## MoWCr₂N₄ (#25), +0.75% biaxial strain in the (001) plane
SevenNet-0 (machine-learned potential) results
mean atomic volume: 9.6 Å³ per atom

## Al₂GaInO₆ (#8)
DFT (LDA) results
mean atomic volume: 10.1 Å³ per atom